Computed values

[r2SCAN-D4/SMD//B3LYP-D4] wet-etch step in which H3PO4 in water breaks the Ta-O bond of the Ta2O5 cluster model TaO(OH)2-OTaO(OH)2, 6 additional explicit waters, etchant concentration 1 mol/L, via initial coordination of the entering group to the metal (remark: this method missed its lab check; in ωB97M-V/SMD it lies below a neighboring minimum, so is no barrier from that side; includes the metal's uptake of water; the metal may hold too few waters; forms with a further bridge, which can be much lower, were left out): free energy of the hydrogen-transfer transition state TS2 with respect to the isolated reactants at 25 °C = -116.0 kJ mol⁻¹, G(TS3, H transfer) − G(isolated reactants) at 25 °C = -92.0 kJ mol⁻¹
[r2SCAN+rVV10] V_O + 2H defect close to the a-Al2O3/1L-WSe2 interface, 1.7 angstroms inside the Al2O3 (amorphous) from interface 1 (remark: one site in one model; not checked against measurements): binding energy (positive if bound) relative to 2 separate atoms of interstitial H 4.8 Å into the amorphous Al2O3 (Fermi level at mid-gap of monolayer WSe2) = 1.00 eV, binding energy (positive if bound) relative to 2 separate atoms of interstitial H 4.8 Å into the amorphous Al2O3 (Fermi level at the CBM of monolayer WSe2) = 1.94 eV
[RPBE on rescaled r2SCAN geometries] Ir (Fm-3m), free-standing 5.01 nm thick (100) film, 26 atomic layers, 300 K, current along [001] (remark: not checked against measurements): ballistic conductance divided by width (Gb/W) = 111 G₀/nm, G_ballistic/A = 1.70 ×10¹⁵ S/m², bulk-normalized ballistic conductance per area = 0.844, conductivity relative to bulk at the same constant relaxation time = 0.715
[r2SCAN on HSE06 geometries] monoclinic gallium(III) oxide, Li replacing Ga next to a vacant O site, charge +1, spin 1/2, on the Ga site with 4 O at a mean 1.84 Å and the O site with 3 Ga at a mean 1.91 Å, about C1 symmetry, nucleus: Ga with 4 O at 1.83 to 1.86 Å, 3.32 Å from the atom with the most spin: e²qQ/h for ⁶⁹Ga = 16.4 MHz, atomic spin population (Voronoi partitioning) = -0.002 electrons
[DD-r2SCAN] ferroelectric orthorhombic hafnia, W replacing Hf, N↑ − N↓ equivalent to 1 μB at q = -5 and 0 μB at q = -6 (remark: one charge is never the lowest (negative U); the same atoms are lower as another defect; an unsure charge correction; such values missed their lab check): spectral width of the emission at T = 0 K (h⁺ capture, initial q = -6) = 0.42 eV
[RPBE] lone Au adatom on TiN(111) with F filling all the sites that the next N layer would occupy (remark: the same calculation in r2SCAN+rVV10 missed its lab check on barriers; the search for paths was incomplete; the adatom is metastable, as it's lower once it enters or rearranges the surface; an idealized termination): lowest-barrier direction's hop activation energy = 0.001 eV
[r2SCAN+rVV10] DEZ adsorbed on the clean Re(0001) surface, coverage 0.95 per nm², reacted: split into ZnC2H5 (on Re) and C2H5 (on Re), 1 Zn-C bond opened (remark: this method missed its lab check): reactive adsorption energy relative to the gas-phase molecule (negative = exothermic) = -2.93 eV
[PBE0-D3(BJ)//ωB97X-D3(BJ)] gas-phase dissociation Hf(GeH3)(NMe2)3 → Hf(NMe2)3 + GeH3 (remark: not checked against measurements): BDE at 0 K = 3.12 eV